DFT results

corundum (Al2O3), Ga–O defect pair (Ga(Al)–O(i)), most stable geometry for each charge state by HSE06 hybrid DFT (remark: not checked against measurements) → change in defect formation energy at -1.5% volumetric strain under hydrostatic deformation, charge state 0 261 meV, change in defect formation energy at +1.5% volumetric strain under hydrostatic deformation, charge state 0 -253 meV, change in defect formation energy at -2% biaxial strain in the (001) plane for charge state 0 610 meV, change in defect formation energy at +2% biaxial strain in the (001) plane for charge state 0 -631 meV, strain-induced shift in formation energy for the lowest-energy defect orientation, uniaxial stress along [100], -1% strain, q = 0 73 meV, strain-induced shift in formation energy for the lowest-energy defect orientation, uniaxial stress along [100], +1% strain, q = 0 -147 meV